At the HSE06 with 10% exact exchange level, chalcopyrite MnGeAs₂ (share: 10) shows a HSE06 bandgap (10% HF exchange) of 1.10 eV.